| compound | symmetry | case | functional | E_surf of the energetically most favourable (201) termination [J m⁻²] | work function of the most stable (201) termination [eV] |
|---|---|---|---|---|---|
| Ac₄GeTe₃ | Cmmm, No. 65 | face: (2 0 1) | r2SCAN+rVV10 | 0.63 | 2.63 |
| Y₄Se₃ | Cmmm, No. 65 | face: (2 0 1) | DFT-r2SCAN | 0.57 | 2.79 |
| Y₄GeTe₃ | Cmmm, No. 65 | face: (2 0 1) | r2SCAN+rVV10 | 0.69 | 3.15 |